Computed values

Q: What does GGA-PBEsol give for Ni2In-type rubidium sulphide?
A: The lowest optical phonon at the zone centre (negative if imaginary) is 25.16 cm⁻¹ and the mean electronic relative permittivity is 3.932.

Q: What does PET-OMat-S (machine-learned potential) give for GaAlN2 (space group No. 156)?
A: The lowest optical phonon at the zone centre (negative if imaginary) is 184.4 cm⁻¹.

Task: estimate the GFN1-xTB (tight binding) result for Co3PtSi4 (space group No. 146).
Answer: lowest optical phonon at the zone centre (negative if imaginary) 92.91 cm⁻¹

Task: estimate the GGA-PBE result for MgPbSSe (space group No. 160) (-1.6% biaxial strain in the (11-20) plane).
Answer: lowest optical phonon at the zone centre (negative if imaginary) 67.10 cm⁻¹

Task: estimate the PET-MAD-S 1.6 (machine-learned potential) result for Sc3AlB2N6 (space group No. 8).
Answer: lowest optical phonon at the zone centre (negative if imaginary) -449.9 cm⁻¹

Task: estimate the MACE-MPA-0 (machine-learned potential) result for Be3ZnO4 (space group No. 38) (+1.5% uniaxial strain along [010]).
Answer: lowest optical phonon at the zone centre (negative if imaginary) 110.6 cm⁻¹

Task: estimate the MACE-MPA-0 (machine-learned potential) result for Ti3Ta2Ru4Cu (space group No. 99).
Answer: lowest optical phonon at the zone centre (negative if imaginary) 47.85 cm⁻¹

Task: estimate the GGA-PBEsol result for CaCuSe2 (space group P4/mmm).
Answer: lowest optical phonon at the zone centre (negative if imaginary) -44.96 cm⁻¹

Task: estimate the SevenNet-l3i5 (machine-learned potential) result for NbFe3 (space group No. 225).
Answer: lowest optical phonon at the zone centre (negative if imaginary) 200.8 cm⁻¹

Task: estimate the MACE-MPA-0 (machine-learned potential) result for SiGe7 (space group No. 25) (+1.5% shear strain between [100] and [010]).
Answer: lowest optical phonon at the zone centre (negative if imaginary) 80.20 cm⁻¹

Q: What does PET-MAD-S 1.6 (machine-learned potential) give for pyrite platinum diphosphide?
A: The lowest optical phonon at the zone centre (negative if imaginary) is 118.7 cm⁻¹.

Q: What does MACE-MPA-0 (machine-learned potential) give for AuCu3-type ScIn3?
A: The lowest optical phonon at the zone centre (negative if imaginary) is 83.46 cm⁻¹.

Q: What does MACE-MPA-0 (machine-learned potential) give for In2NP (space group No. 156)?
A: The lowest optical phonon at the zone centre (negative if imaginary) is 62.50 cm⁻¹.

Task: estimate the PET-OMat-S (machine-learned potential) result for CdZn5Sb4 (space group No. 111).
Answer: lowest optical phonon at the zone centre (negative if imaginary) -41.97 cm⁻¹

Task: estimate the PET-OMat-S (machine-learned potential) result for Pb4Mg4S7Se (space group Cm).
Answer: lowest optical phonon at the zone centre (negative if imaginary) 31.19 cm⁻¹

Task: estimate the GGA-PBEsol result for anti-NiAs-type niobium mononitride.
Answer: lowest optical phonon at the zone centre (negative if imaginary) 175.9 cm⁻¹